First-principles data

compound, space group, system, method, result
TaSiC2, P3m1, "(0001) biaxial strain, ε = +2%", PBEsol, electronic DOS in a window of about ±0.4 eV centered on the Fermi energy 0.287 states/eV per atom; E_strained − E_unstrained 10.39 meV per atom; ⟨σ∥⟩ (tension positive) 7.157 GPa
AgIn, Imma, -, PBEsol, electronic DOS in a window of about ±0.4 eV centered on the Fermi energy 0.315 states/eV per atom
V4InC3, P63/mmc, -, PBE, electronic DOS in a window of about ±0.4 eV centered on the Fermi energy 0.476 states/eV per atom
TaNb3Co8, P3m1, in the ferromagnetic phase, r²SCAN, electronic DOS in a window of about ±0.4 eV centered on the Fermi energy 1.290 states/eV per atom; electron spin polarization in an energy window around EF -11.70 %; largest local spin magnetic moment μ_spin 1.580 μ_B
Sn4S3Se5, Cm, on the lattice of W4S3Se5, LDA, electronic DOS in a window of about ±0.4 eV centered on the Fermi energy 0.423 states/eV per atom
VNbS4, P21/c, -, PBEsol, electronic DOS in a window of about ±0.4 eV centered on the Fermi energy 0.626 states/eV per atom; electron spin polarization in an energy window around EF 16.69 %; largest local spin magnetic moment μ_spin 0.781 μ_B
Ni4GeSi3, P21, pressure: 4 GPa, r²SCAN, electronic DOS in a window of about ±0.4 eV centered on the Fermi energy 0.262 states/eV per atom
Pb2CGe, P3m1, -, BLYP, electronic DOS in a window of about ±0.4 eV centered on the Fermi energy 0.311 states/eV per atom
SrSn2O3, P4/nmm, -, rev-vdW-DF2, electronic DOS in a window of about ±0.4 eV centered on the Fermi energy 0.260 states/eV per atom
HfZrTi2Si8, C222, -, LAK, electronic DOS in a window of about ±0.4 eV centered on the Fermi energy 0.307 states/eV per atom
RuCoCu4Al6, P2/m, -, PW91, electronic DOS in a window of about ±0.4 eV centered on the Fermi energy 0.442 states/eV per atom
Hf4ZrNbN6, P3m1, "ε_biax = +3% in the (0001) plane, all other strains zero", PBE, electronic DOS in a window of about ±0.4 eV centered on the Fermi energy 0.349 states/eV per atom; E_strained − E_unstrained 36.41 meV per atom; ⟨σ∥⟩ (tension positive) 15.83 GPa
TiIrO4, Pmmm, "under uniaxial strain of +2% in the [010] direction, other dimensions fixed", PBE, "electronic DOS in a window of about ±0.4 eV centered on the Fermi energy 0.293 states/eV per atom; E_strained − E_unstrained 5.947 meV per atom; σ (uniaxial, tension positive) 8.846 GPa"
AuInTe2, P-6m2, -, PBE+D3(BJ), electronic DOS in a window of about ±0.4 eV centered on the Fermi energy 0.484 states/eV per atom
Ti2MoW3Al10, P4mm, -, rSCAN, electronic DOS in a window of about ±0.4 eV centered on the Fermi energy 0.500 states/eV per atom
TiCo2Ta, P4/mmm, -, rSCAN, electronic DOS in a window of about ±0.4 eV centered on the Fermi energy 0.649 states/eV per atom; largest local spin magnetic moment μ_spin 1.368 μ_B
Ag2V3S6Te, P-62m, -, vdW-DF, electronic DOS in a window of about ±0.4 eV centered on the Fermi energy 0.463 states/eV per atom
LiPbTiH6, P42/mmc, -, AM05, electronic DOS in a window of about ±0.4 eV centered on the Fermi energy 0.296 states/eV per atom
Sc3YIn2Ga3Sb9, P31m, -, PBE, electronic DOS in a window of about ±0.4 eV centered on the Fermi energy 0.540 states/eV per atom
Zr2TiSnTe8, P2/m, -, LDA, electronic DOS in a window of about ±0.4 eV centered on the Fermi energy 0.448 states/eV per atom
BiO2, I41/amd, -, PBEsol, electronic DOS in a window of about ±0.4 eV centered on the Fermi energy 0.304 states/eV per atom; energy difference ΔE with respect to the fluorite structure -32.30 meV per atom
TaNb4VN6, P-6, under uniaxial strain of +1% in the [1-100] direction, r²SCAN, "electronic DOS in a window of about ±0.4 eV centered on the Fermi energy 0.195 states/eV per atom; E_strained − E_unstrained 1.320 meV per atom; σ (uniaxial, tension positive) 4.074 GPa"
Ti2GeSi3, C222, [010]–[001] shear strain: +1.8%, r²SCAN, electronic DOS in a window of about ±0.4 eV centered on the Fermi energy 0.340 states/eV per atom; E_strained − E_unstrained 1.241 meV per atom; stress in shear 1.510 GPa
Th2MnN3, C2/m, -, r²SCAN, electronic DOS in a window of about ±0.4 eV centered on the Fermi energy 0.357 states/eV per atom; largest local spin magnetic moment μ_spin 2.417 μ_B